First-principles data

tetragonal Li2CuVS4 [P-42m] was studied in HSE06, where its computed band gap equals 2.36 eV.

Within strained cells' stresses (r²SCAN), tetragonal Zn2BiSb3 [P41] (temperature: 600, bands: hse06, carriers: electrons, doping: 19) is found to have a longitudinal modulus, as AMSET was given it of 71 GPa.

double perovskite LiSm2IrO6 was studied in r2SCAN (remark: 4f moments left out), where its magnetic moment equals 0.00 μB/atom.

cubic ordered In0.875Al0.125P [F-43m] was studied in PBEsol, with the gap widened to HSE06's, where its electronic permittivity with the gap widened to HSE06's equals 9.0 and its static permittivity with the gap widened to HSE06's equals 11.8.